Calculated properties

We ran Boltzmann equation in r2SCAN+rVV10 on copper beryllium tin selenide (Cu₂BeSnSe₄) (I-4, no. 82) and found that its off-diagonal share of the lattice thermal conductivity at 300 K from r2SCAN Boltzmann transport is 1.43 %, its ratio of κL in the most conductive direction to that in the least conductive at 300 K (Boltzmann transport, r²SCAN) is 1.01, its lowest principal lattice thermal conductivity at 300 K from the phonon Boltzmann equation with r2SCAN force constants is 6.49 W/(m·K), its ⟨Γ/ω⟩ (phonon BTE, r2SCAN, 300 K) is 1.53 %, its orientation-averaged phonon thermal conductivity at 300 K from r²SCAN Boltzmann transport calculations is 6.53 W/(m·K) and its orientationally averaged lattice contribution to the thermal conductivity for a crystallite size of 20 nm at 300 K (vdW-corrected r2SCAN) is 1.55 W/(m·K).